Computed values

Compound	Symmetry	Theory	Remark	Result
Au3Ca2Ga5	Cmc2_1	DFT-r2SCAN	-	mean atomic volume 19 Å3/atom
AgAlAuMg	F-43m	DFT-r2SCAN	metallic, and in good metals electrons carry most of the heat	bulk modulus divided by modulus of rigidity 3.06; P-wave velocity VP 4.12 km s⁻¹; vt 1.97 km s⁻¹; average sound speed v_avg 2.21 km s⁻¹; ΘD 258 K; κph,min 0.69 W m⁻¹ K⁻¹
In5Bi2	C2/m	r2SCAN+rVV10	-	density 8.36 g cm⁻³
Au4CaMg	C2/m	DFT-r2SCAN	-	Ca 3d partial density of states at the Fermi level per eV per Ca atom 0.36; Au 5d partial density of states at the Fermi level per eV per Au atom 0.043